compound, space group, case, functional, result
TiOCl, "Pmmn, no. 59", "freestanding sheet, 1 layer", r2SCAN+D3(BJ), mean distance to the nearest neighbour 2.139 Å; height between the outermost atoms 4.952 Å; lattice constant a 3.244 Å; lattice constant b 4.000 Å
Sn2In2Ag5(001) surface, "P-1, no. 2", 11.2 Å film, GGA-PBEsol, mean distance to the nearest neighbour 2.828 Å; distance between the film's outermost nuclei 9.117 Å; shortest distance between two atoms 2.797 Å
Ni7GaAs2, I4/mmm, "(100) surface, 7.2 Å film", r²SCAN, mean distance to the nearest neighbour 2.321 Å; shortest distance between two atoms 2.281 Å
TiAl8, I4/mmm, "(001) surface, 3.9 Å film", r²SCAN, mean distance to the nearest neighbour 2.747 Å; distance between the film's outermost nuclei 2.221 Å; shortest distance between two atoms 2.731 Å